First-principles data

PET-OMAD-S (machine-learned potential) run on KNa2Au3Sb2 in R-3m finished: formation energy = -0.4 eV per atom
r²SCAN run on Cd3MgS3Se in R3m finished: formation energy = -1.0 eV per atom
GGA-PBEsol run on tetragonal Mg₂PdH₄ in I4/mmm finished: formation energy = -0.3 eV per atom
PET-OMat-S (machine-learned potential) run on Al2BP3 in I-4m2, +6.75% shear strain between [001] and [110] finished: mean lattice thermal conductivity at 300 K = 35.53 W/(m K), lattice thermal conductivity across the c axis at 300 K = 38.90 W/(m K), mean lattice thermal conductivity at 300 K with a single isotope of each element = 35.77 W/(m K)
LDA run on orthorhombic Na₂GeBr₃Cl in Amm2 finished: hole mass (harmonic mean over directions) = 1.125 m_e, shear modulus (Hill average) = 11.21 GPa, Young's modulus (Hill average) = 28.73 GPa, highest zone-centre vibration of the computed cell = 225.7 cm⁻¹, Poisson's ratio (Hill average) = 0.281, longitudinal speed of sound in a polycrystal = 3.180 km/s
HSE06 run on rhombohedral Hf₂NiGa₃ in R3̄m finished: elastic constant C33 = 284.5 GPa, elastic constant C44 = 74.72 GPa, Poisson's ratio (Hill average) = 0.257, longitudinal speed of sound in a polycrystal = 4.795 km/s, transverse speed of sound in a polycrystal = 2.741 km/s, elastic Debye temperature = 360.6 K
GGA-PBEsol run on tetragonal ordered In₀.₆Al₀.₄Sb in I4̄m2 finished: volume = 32 Å³ per atom
r²SCAN run on tetragonal W₄C₃ in I4/mmm finished: theoretical band gap = 0.0 eV
HSE06 run on rhombohedral FrRuF₆ in R3̄ (remark: without LO-TO splitting) finished: highest zone-center phonon frequency = 669 cm⁻¹
GGA-PBEsol run on monoclinic HfPb₂ in P2₁/m finished: volume = 24 Å³ per atom
HSE12 run on orthorhombic MgGa₂PbN₄ in Pmm2 finished: theoretical band gap = 1.4 eV
r²SCAN run on Pt5Cu in P4/mmm finished: density = 19.58 g/cm³, mean distance to the nearest neighbour = 2.699 Å, lattice constant a = 2.754 Å, lattice constant c = 11.62 Å, mean distance from the Pt site to its 12 nearest neighbours = 2.763 Å